First-principles data

Task: estimate the optPBE-vdW result for orthorhombic In3GaSb2As2 (space group Amm2, no. 38).
Answer: energy relative to the composition-weighted average of In3GaAs4 and In3GaSb4 in their Amm2 forms 2.281 meV/atom

Task: estimate the r2SCAN meta-GGA result for In3GaSbAs3 (space group Pm) (remark: doubtful: the cell and its end members may not have kept one structure).
Answer: energy relative to the composition-weighted average of In3GaAs4 and In3GaSb4 in their Amm2 forms 22.92 meV/atom